First-principles data

crystal	case	method	remark	result
Re on Hf's site beside a vacancy of S in free-standing monolayer 1T-HfS2	-	rev-vdW-DF2	not checked against measurements	formation energy when neutral (from hcp Re, hcp Hf and α-S) 7.22 eV
amorphous Si3N4 with surface densities of 4.3 NH2 and 4.3 NH per nm²	reaction [C6H5S]* + MoO2Cl2 → Cl* + [C6H5S]MoO2Cl at a full inhibitor layer of benzenethiol (bound by PhSH + NH2* → C6H5S* + NH3; 3.4 per nm²), less one molecule per cell,, 1.16 nm² supercell	ωB97M-V//r2SCAN+rVV10	not checked against measurements; its edge-sharing tetrahedra may be unusually reactive; one patch of a glass that a learned potential made; the slab has a lower form	transition-state energy (relative to the separated reactants) 1.22 eV; activation barrier (from the adsorbed state) 2.22 eV; reaction energy (from the separated reactants to the adsorbed products) -0.72 eV; reaction energy (from the separated reactants to the separated products) 0.24 eV
HNMe2 adsorbed on θ-TaN(0001), with a full layer of NH in the places of the next N	coverage 1.12 per nm², intact	r2SCAN+rVV10	not checked against measurements; an idealized termination	adsorption energy (negative if bound) -0.43 eV
pristine m-HfO2(-111)	ordered monolayer of the phosphonic acid C11H26NO3P (R-PO(OH)2 → RPO3H* + H*, R = 11-aminoundecyl, H* on a surface anion)	BEEF-vdW on rev-vdW-DF2 geometries	not checked against measurements; a small difference, which magnifies errors; at one density or more, a proton has passed between the heads, so the equation gives their average form; at one density or more, protons moved, so the layer isn't quite the equation's product	reaction energy per added molecule (on going from 2.29 to 4.58 per nm², negative if favourable) -1.5 eV